DFT results

amorphous In-Ga-Zn oxide (In:Ga:Zn = 1:4:1), Ga atom (bonded to 5 O; to 6 O without the defect; 3.73 Å from the defect) at an O vacancy (charge 0; the missing O was bonded to 3 In and 1 Ga; nearest metals Ga at 1.6 Å, In at 1.8 Å, In at 2.6 Å, In at 2.7 Å and Ga at 3.2 Å) | HSE06 on r2SCAN geometries (remark: such values missed their lab check; a learned potential made the glass) | ⁷¹Ga C_Q: 17.5 MHz
amorphous Ga-Zn-O with Ga:Zn = 1:1, Ga atom (bonded to 4 O; 3.38 Å from the defect) at an O vacancy (charge +2; the missing O was bonded to 1 Ga and 2 Zn; nearest metals Zn at 2.5 Å, Zn at 2.5 Å, Ga at 2.8 Å, Ga at 3.1 Å and Ga at 3.4 Å) | HSE06 on r2SCAN geometries (remark: such values missed their lab check; a learned potential made the glass; includes a lasting rearrangement of the glass) | ⁷¹Ga C_Q: 12.9 MHz
amorphous In-Ga-O with In:Ga = 1:2, Ga atom (bonded to 4 O; 2.79 Å from the defect) at an O vacancy holding two H (charge +2; as one H on metal and a hydroxyl; the missing O was bonded to 3 Ga; nearest metals Ga at 2.0 Å, Ga at 2.1 Å, Ga at 2.3 Å, Ga at 2.8 Å and Ga at 3.1 Å) | HSE06 on r2SCAN geometries (remark: such values missed their lab check; a learned potential made the glass; the sign means little, as η is near 1) | ⁷¹Ga C_Q: 21.8 MHz
amorphous InGaZnO4 of low density (5.53 g/cm³), Ga atom (neighbours O at 1.83, 1.88 and 1.94 Å; H at 1.56 Å; nearest metal Zn at 3.02 Å; 1.56 Å from the defect) at an O vacancy with one H 2.7 Å away (charge -1; as H on metal; the missing O was bonded to 1 Ga and 2 Zn; the metals nearest to the vacant site are Ga at 1.4 Å, Zn at 1.8 Å, Ga at 2.9 Å, Zn at 3.4 Å and Ga at 3.7 Å) | DFT (r2SCAN) (remark: such values missed their lab check; a learned potential made the glass; metals trap two of the electrons, and in HSE06 such forms are almost never as stable as charge +1) | ⁷¹Ga C_Q: 33.4 MHz | electric field gradient asymmetry parameter: 0.56
amorphous In-Ga-Zn-O (In:Ga:Zn = 2:3:1), Ga atom (bonded to 5 O; 3.34 Å from the defect) at interstitial H (charge -1; as H on metal; nearest metals Ga at 1.7 Å, In at 2.2 Å, Ga at 2.8 Å, Zn at 2.9 Å and In at 3.0 Å) | DFT (r2SCAN) (remark: such values missed their lab check; a learned potential made the glass; usually not the lowest form at this charge; includes a lasting rearrangement of the glass) | ⁷¹Ga C_Q: 19.9 MHz | electric field gradient asymmetry parameter: 0.48
amorphous Ga2O3, Ga atom (bonded to 6 O at 1.95 to 2.13 Å), defect-free, quenched sample 5 | LAK on r2SCAN geometries (remark: such values missed their lab check; a learned potential made the glass; the sign means little, as η is near 1) | ⁷¹Ga C_Q: -3.9 MHz
amorphous Ga-Zn-O with Ga:Zn = 5:1, Ga atom (bonded to 4 O; 3.29 Å from the defect) at an O vacancy holding one H (charge +1; as H on metal; the missing O was bonded to 2 Ga and 1 Zn; nearest metals Ga at 2.0 Å, Ga at 2.0 Å, Zn at 2.6 Å, Ga at 3.1 Å and Ga at 3.3 Å) | DFT (r2SCAN) (remark: such values missed their lab check; a learned potential made the glass) | ⁷¹Ga C_Q: 18.1 MHz | electric field gradient asymmetry parameter: 0.20
amorphous In-Ga-Zn oxide (In:Ga:Zn = 1:2:1), Ga atom (bonded to 4 O; to 5 O without the defect; 2.07 Å from the defect) at an O vacancy with two H 2.2 and 4.7 Å away (charge +2; as one H on metal and a hydroxyl; the missing O was bonded to 2 In, 1 Ga and 1 Zn; the metals nearest to the vacant site are Zn at 2.0 Å, Ga at 2.1 Å, In at 2.5 Å, In at 2.9 Å and Ga at 3.2 Å) | DFT (r2SCAN) (remark: such values missed their lab check; a learned potential made the glass) | ⁷¹Ga C_Q: 13.7 MHz | electric field gradient asymmetry parameter: 0.29